{"formula": "reaction SiN(CH3)2* → N(CH3)2* + Si* on Si-terminated C54-TiSi2(111)", "xc": "rev-vdW-DF2", "remark": "not checked against measurements; the surface itself rearranges", "reaction energy with each species adsorbed separately [eV]": -0.15}
{"formula": "reaction SiOC(CH3)(CHC(CH3)(O))* → acac* + Si* on Ru/Si-terminated CsCl-type RuSi(110)", "case": "acac: acetylacetonate", "xc": "r²SCAN+rVV10//rev-vdW-DF2", "remark": "not checked against measurements", "reaction energy with each species adsorbed separately [eV]": 0.61}
{"formula": "surface reaction Al(N(CH₃)₂)_ads → Al_ads + N(CH₃)₂_ads on Al/Ni-terminated NiAl(110)", "xc": "rev-vdW-DF2", "remark": "this method puts whole depositions too far uphill", "reaction energy with each species adsorbed separately [eV]": 1.00}
{"formula": "otherwise clean Si(001)-2×1 in which one P atom sits in the nearest like top site that has no bond to the site", "case": "reaction SiH2Cl* → SiHCl* + H* (decomposition of an adsorbed fragment; the group's H moves to a surface Si atom that is three or more bonds from its site, and its Si atom bonds to a surface Si atom that is two bonds from its site) at the two atoms of one dimer (Si-SiH2Cl and Si-Cl), surface cell area 2.36 nm²", "xc": "RPBE//r²SCAN+rVV10", "remark": "not checked against measurements; a bare dimer is flat rather than buckled in some state", "reaction energy ΔE [eV]": -0.23, "ΔE_rxn, product at the best site found [eV]": -0.67}
{"formula": "amorphous SiO2 with 4.1 OH per nm²", "case": "reaction O-H* + MoOCl4 → O-MoOCl3* + HCl, 1.45 nm² cell", "xc": "optB88-vdW//r²SCAN+rVV10", "remark": "not checked against measurements; one patch of a glass that a learned potential made; the slab has a lower form", "E(adsorbed products) − E(separated reactants) [eV]": -0.47, "ΔE_rxn (separated reactants → separated products) [eV]": -0.03, "annealed-surface reaction energy, separated reactants to separated products [eV]": -0.50, "reaction energy for desorption of the gaseous product [eV]": 0.44}
{"formula": "the reaction CCHCHCCHC* → CCHCHC* + CHC* on Rh(111) precovered with 6.0 O per nm²", "case": "1.01 nm² cell", "xc": "optB88-vdW//rev-vdW-DF2", "remark": "not checked against measurements", "reaction energy with each species adsorbed separately [eV]": 0.98}
{"formula": "CH₂C(C)CHC* → CH₂CCHC* + C* on Ru(0001)", "xc": "optB88-vdW//rev-vdW-DF2", "remark": "not checked against measurements", "reaction energy with each species adsorbed separately [eV]": 0.15}
{"formula": "elementary step SiFCH₃* + * → SiCH₃* + F* on W(110)", "xc": "rev-vdW-DF2", "remark": "not checked against measurements", "reaction energy with each species adsorbed separately [eV]": -0.49}
{"formula": "reaction star-C4* → CCC* + C* on Al/Co-terminated CoAl(110)", "case": "star-C4: three bare carbon atoms around a fourth", "xc": "optB88-vdW//rev-vdW-DF2", "remark": "not checked against measurements; the program warned about an electronic state", "reaction energy with each species adsorbed separately [eV]": -1.24}
{"formula": "amorphous Ta₂O₅ surface bearing 4.7 OH groups per nm²", "case": "reaction [C2H5O]* + Hf(NMe2)4 → NMe2* + [C2H5O]Hf(NMe2)3 (Hf(NMe2)4 = tetrakis(dimethylamido)hafnium) at a full inhibitor layer of ethanol (bound by EtOH + OH* → C2H5O* + H2O; 4.7 per nm²), less one molecule per cell,, 1.27 nm² surface unit cell", "xc": "optB88-vdW//r²SCAN+rVV10", "remark": "not checked against measurements; one patch of a glass that a learned potential made; the slab has a lower form", "ΔE_rxn (separated reactants → separated products) [eV]": -0.14}
{"formula": "clean (111) surface of copper", "case": "reaction Hf(NMe2)4 → Hf(NMe2)3* + NMe2* (Hf(NMe2)4 = tetrakis(dimethylamido)hafnium) at a full inhibitor layer of diethyl sulfide (bound by Et2S → C4H9S* + ½ H2; 2.7 per nm²), less one molecule per cell,, 1.48 nm² surface unit cell", "xc": "optB88-vdW//r²SCAN+rVV10", "remark": "not checked against measurements; the inhibitors move aside, over an unknown barrier", "E(adsorbed products) − E(separated reactants) [eV]": 0.01}
{"formula": "amorphous HfO₂ surface bearing 6.7 OH groups per nm²", "case": "reaction O-[C3H9Si]* + Hf(MeCp)2Me(OMe) → O-Hf(MeCp)2(OMe)* + [C3H9Si]Me (Hf(MeCp)2Me(OMe) = methoxo(methyl)bis(methylcyclopentadienyl)hafnium) at a full inhibitor layer of (dimethylamino)trimethylsilane (bound by SiMe3(NMe2) + H* → SiC3H9* + C2H7N; 2.5 per nm²), less one molecule per cell,, 1.19 nm² surface unit cell", "xc": "r²SCAN+rVV10", "remark": "not checked against measurements; one patch of a glass that a learned potential made", "E(adsorbed products) − E(separated reactants) [eV]": -1.54, "ΔE_rxn (separated reactants → separated products) [eV]": -0.95}
{"formula": "cleavage of fluorine from surface-bound SiF₃I, with SiF₂I and F both staying adsorbed, on NbSi₂(101̄2) terminated by silicon", "xc": "r²SCAN+rVV10//rev-vdW-DF2", "remark": "not checked against measurements", "reaction energy with each species adsorbed separately [eV]": -0.67}
{"formula": "stepped 4H-SiC(0001̄) surface with bilayer steps, H-terminated except at the reaction site", "case": "reaction C2H4(g) → C2H4* (addition to dangling bonds; one C atom bonds to the bare site) at a bare Si atom at a step's edge, with an H-terminated Si neighbour, 2.62 nm² supercell", "xc": "RPBE//r²SCAN+rVV10", "remark": "not checked against measurements", "energy of the product relative to the separated reactants [eV]": -0.21}
{"formula": "Cl-covered Ge(001)-2×1", "case": "reaction SiH3(g) + Cl* → SiH3Cl(g) (abstraction by a radical) at a surface Ge atom, 2.56 nm² cell", "xc": "r²SCAN+rVV10", "remark": "not checked against measurements", "ΔE_rxn from the separated reactants to the separated products [eV]": -1.04, "product-complex energy relative to the separated reactants (products adsorbed, not yet desorbed) [eV]": -1.32, "energy cost of desorbing the gaseous product from the surface [eV]": 0.28}
{"formula": "F–H bond scission of HF* to F* + H* over Mo(111)", "xc": "RPBE//rev-vdW-DF2", "remark": "not checked against measurements", "reaction energy with each species adsorbed separately [eV]": -1.55}
{"formula": "amorphous Al₂O₃ surface bearing 7.2 OH groups per nm²", "case": "reaction O-[C4H12NSi]* + Mo(NtBu)2(NMe2)2 → O-Mo(NtBu)2(NMe2)* + [C4H12NSi]NMe2 (Mo(NtBu)2(NMe2)2 = bis(tert-butylimido)bis(dimethylamido)molybdenum) at a full inhibitor layer of bis(dimethylamino)dimethylsilane (bound by SiMe2(NMe2)2 + H* → SiC4H12N* + C2H7N; 1.8 per nm²), 1.11 nm² surface unit cell", "xc": "rev-vdW-DF2//r²SCAN+rVV10", "remark": "not checked against measurements; one patch of a glass that a learned potential made; the slab has a lower form", "E(adsorbed products) − E(separated reactants) [eV]": 2.91}
{"formula": "surface reaction SiClF₃* → SiF₃* + Cl* on the Si-terminated MnP-type RhSi(011) surface (axes b < a < c)", "xc": "rev-vdW-DF2", "remark": "not checked against measurements", "reaction energy with each species adsorbed separately [eV]": -1.22}
{"formula": "Cl/Si(100)-(2×1) at one Cl per dimer atom", "case": "reaction Cl* + MoO2Cl2 → MoO2Cl3* (bound by one of its O in the place of that Cl), 1.18 nm² surface unit cell", "xc": "r²SCAN+rVV10", "remark": "not checked against measurements", "E(adsorbed products) − E(separated reactants) [eV]": -0.40}
{"formula": "reaction Ni(acac)2* + H* → Ni(acac)* + Hacac* on Si-terminated NiSi2(111)", "case": "Hacac: acetylacetone (enol), acac: acetylacetonate", "xc": "r²SCAN+rVV10//rev-vdW-DF2", "remark": "this method puts whole depositions too far uphill", "reaction energy with each species adsorbed separately [eV]": -0.99}
{"formula": "hydroxylated m-ZrO₂(1̄11), bridging OH coverage 4.5 nm⁻²", "case": "reaction RuCpEt(CO)2 → Ru(C5H5)(CO)2* + Et* (RuCpEt(CO)2 = dicarbonyl(cyclopentadienyl)(ethyl)ruthenium), 1.33 nm² surface unit cell", "xc": "optB88-vdW//r²SCAN+rVV10", "remark": "not checked against measurements", "E(adsorbed products) − E(separated reactants) [eV]": 0.21}
{"formula": "the reaction Al(CH3)Cl* → Al(CH3)* + Cl* on Al/Ir-terminated IrAl(110)", "xc": "optB88-vdW//rev-vdW-DF2", "remark": "this method puts whole depositions too far uphill", "reaction energy with each species adsorbed separately [eV]": 0.18}
{"formula": "surface reaction SiF₃I* → SiF₃* + I* on the Si-terminated IrSi(011) surface (axes b < a < c)", "xc": "optB88-vdW//rev-vdW-DF2", "remark": "not checked against measurements", "reaction energy with each species adsorbed separately [eV]": -1.61}
{"formula": "Mo(HF)(NH)F* → Mo(NH)F* + HF* on the Mo/N-terminated β-Mo₂N(001) surface", "xc": "optB88-vdW//rev-vdW-DF2", "remark": "this method puts whole depositions too far uphill", "reaction energy with each species adsorbed separately [eV]": -0.06}
{"formula": "scission of AlClI₂* into AlClI* and I* on γ-TiAl(110) terminated by Al", "xc": "rev-vdW-DF2", "remark": "this method puts whole depositions too far uphill", "reaction energy with each species adsorbed separately [eV]": 0.01}
{"formula": "the reaction Ni(acac)2* + H* → Ni(acac)* + Hacac* on Ni/Si-terminated NiSi(111)", "case": "Hacac: acetylacetone (enol), acac: acetylacetonate", "xc": "rev-vdW-DF2", "remark": "this method puts whole depositions too far uphill; an adsorbed state has a lower form, perhaps behind a barrier", "reaction energy with each species adsorbed separately [eV]": -1.57}
{"formula": "the reaction Ta(CH3)(NH)Cl2* → Ta(CH3)NCl2* + H* on N-terminated ε-TaN(10-11)", "xc": "optB88-vdW//rev-vdW-DF2", "remark": "this method puts whole depositions too far uphill", "reaction energy with each species adsorbed separately [eV]": -0.75}
{"formula": "a-Si₃N₄ with an areal density of 4.3 per nm² for NH₂ and 4.3 per nm² for NH", "case": "reaction [C2H2N3]* + Ru(tmm)(CO)3 → [C2H2N3]Ru(tmm)(CO)2* + CO (Ru(tmm)(CO)3 = tricarbonyl(trimethylenemethane)ruthenium) at a full inhibitor layer of 1,2,4-triazole (bound by triazole + NH2* → C2H2N3* + NH3; 3.4 per nm²), less one molecule per cell,, 1.16 nm² surface unit cell", "xc": "ωB97M-V//r²SCAN+rVV10", "remark": "not checked against measurements; its edge-sharing tetrahedra may be unusually reactive; one patch of a glass that a learned potential made; the separated products may be too high; the slab has a lower form", "ΔE_rxn (separated reactants → separated products) [eV]": 0.12}
{"formula": "AlN(0001), with OH on three in four of the top Al atoms and H2O on the rest", "case": "etch step *Al + *OH + HF(g) → *Al-F + H2O(g) (HF turning OH into H2O), 1.00 nm² cell", "xc": "r²SCAN+rVV10", "remark": "not checked against measurements; the polar slab has an unscreened field; the surface is metastable, as it has a lower form", "ΔE_rxn (separated reactants → separated products) [eV]": -0.54, "final-state energy before desorption, relative to the separated reactants [eV]": -0.88, "desorption energy of the gaseous reaction product [eV]": 0.35}
{"formula": "the reaction CH3CH(CH3)NC* + O* → CH3CH(CH2)NC* + OH* on Ni(111)", "xc": "r²SCAN+rVV10//rev-vdW-DF2", "remark": "not checked against measurements", "reaction energy with each species adsorbed separately [eV]": 0.38}
{"formula": "elementary step cyclo[CH(O)CHCH₂CH₂CHCH]* + O* -> cyclo[CH(O)CHCH₂CHCHCH]* + OH* on the Ir(111) surface", "xc": "r²SCAN+rVV10//rev-vdW-DF2", "remark": "not checked against measurements", "reaction energy with each species adsorbed separately [eV]": -0.49}
{"formula": "surface reaction Ti(cyclo[CCHCHCHCH])Cl₃(ads) → TiCl₃(ads) + cyclo[CCHCHCHCH](ads) on TiN(100) with N/Ti termination", "xc": "RPBE//rev-vdW-DF2", "remark": "this method puts whole depositions too far uphill", "reaction energy with each species adsorbed separately [eV]": 1.39}